{"formula": "fcc Ir(100) with one adsorbed C atom per cell", "case": "118 Å² surface cell", "xc": "r²SCAN + Boltzmann transport", "remark": "this method missed its lab check", "diffusivity of surface scattering, 1 - p (0 if perfectly specular)": 0.422, "excess resistivity × film thickness per surface, thick-film limit [μΩ cm nm]": 3.13, "σd (diffuse scattering, per defect) [Å²]": 18.3, "increase in ρt over the clean surface, normalized to 1 defect per nm² [μΩ cm nm]": 1.36}
{"formula": "Al-terminated CsCl-type NiAl(100) with 7.6 H atoms per nm², deposited at random and annealed", "case": "mean over 2 configurations, 131 Å² surface unit cell", "xc": "LAK + Boltzmann transport", "remark": "the same calculation in r2SCAN missed its lab check on pure metals", "diffusivity of surface scattering, 1 - p (0 if perfectly specular)": 0.466, "excess resistivity × film thickness per surface, thick-film limit [μΩ cm nm]": 5.26}
{"formula": "Si-terminated fluorite CoSi2(111) with an ordered adlayer of one O atom per primitive surface cell", "case": "slab cut with (Co) as the second layer, 0.77 Å beneath the top one, primitive surface mesh", "xc": "LAK + Boltzmann transport", "remark": "the same calculation in r2SCAN missed its lab check on pure metals; the layer's order was imposed; the layer has no moiré or disorder to scatter from", "diffusivity of surface scattering, 1 - p (0 if perfectly specular)": 0.286, "excess resistivity × film thickness per surface, thick-film limit [μΩ cm nm]": 5.46}
{"formula": "hcp Ru(11-20) with 16.3 O atoms per nm², deposited at random and annealed", "case": "mean of 2 samples, 80 Å² surface cell", "xc": "LAK + Boltzmann transport", "remark": "the same calculation in r2SCAN missed its lab check", "diffusivity of surface scattering, 1 - p (0 if perfectly specular)": 0.787, "one surface's contribution to (ρ − ρ0)d in a thick film, averaged over all current directions [μΩ cm nm]": 6.04, "surface-scattering contribution to the resistivity–thickness product per surface, thick-film limit, current along [0001] [μΩ cm nm]": 3.51, "surface-scattering contribution to the resistivity–thickness product per surface, thick-film limit, current along [1-100] [μΩ cm nm]": 8.57}